- Zn5MgGe3O12 (P1): rigid-ion Morse (force field) G_H 31.72 GPa, Young's modulus E in the Hill approximation 87.58 GPa, maximum zone-centre vibrational frequency of the computational cell 883.2 cm^-1, mixing energy relative to Zn2GeO4 and Mg2GeO4 in the R-3 structure 0.064 meV per atom, ν_H 0.381, longitudinal sound speed in the polycrystalline material 6.025 km s⁻¹
- TaPtCuZn (F-43m), (110) surface, 17.4 Å film: r²SCAN+D3(BJ)-ATM+SOC (remark: doubtful: it includes the strain energy of another functional's geometry) surface formation energy 2.3 J/m^2